DFT results

crystal  symmetry  functional  refractive index at 589 nm (along a)  refractive index at 589 nm (along b)  refractive index at 589 nm (along c)  lab value
orthorhombic BiF<sub>3</sub>  Imm2  r²SCAN shifted to the HSE06 gap + SOC  1.91  1.88  1.82  BiF3 (phase not stated): refractive index = 1.74 (at 589 nm)